MoS2 (P6_3/mmc), 2H structure, tensile strain applied along [2-1-10], other strain components free to relax by r2SCAN+rVV10 -> gap between the layers (at 0% tensile strain) 3.103 Å, gap between the layers (at 1% tensile strain) 3.102 Å, gap between the layers (at 2.5% tensile strain) 3.099 Å, gap between the layers (at 5% tensile strain) 3.090 Å, gap between the layers (at 7.5% tensile strain) 3.080 Å, gap between the layers (at 10% tensile strain) 3.071 Å